Simulation summary

1. corundum (Al2O3), Al vacancy (VAl), charge +1, spin 1, about C1 symmetry, nucleus: Al with 6 O at 1.84 to 1.96 Å, 1.91 Å from the atom with the most spin: DD-PBE0 on HSE06 geometries (remark: the state is in doubt; the isotropic part lacks core polarization) isotropic ²⁷Al hyperfine coupling a -9.76 MHz, axial ²⁷Al hyperfine coupling b (A∥ = a + 2b) 0.74 MHz
2. a shorted capacitor of polar (Pca21) Hf0.5Zr0.5O2 (001) between W(110) electrodes, 8 cation planes thick, ordered alloy, bcc W strained to fit the film, abrupt single-domain model, polarization counted from cubic fluorite, with Ta in place of all the outermost cations and 1/2 O added for each outermost cation at its top interface, polarized toward the top interface: TASK on r²SCAN+rVV10 geometries (remark: not checked against measurements) shift of the top interface's electron barrier from the stoichiometric interface's -0.75 eV